First-principles data

Calculations on the band of the umbrella of CH3 bonded to Si (3 modes per cell) at the reacting site before the step O-SiMe3* + MgCp2 → O-Mg(C5H5)* + Si(C5H5)Me3 (earlier: SiMe3(NMe2) binds at O-H and loses NMe2 as HNMe2) on hydroxylated α-cristobalite SiO2(101) (single silanols, 4.9 OH/nm²) (1.6 nm² cell) with rev-vdW-DF2 (remark: not checked against measurements) yield an infrared intensity I⊥ (per cell, field perpendicular to the surface plane) of 16 km/mol.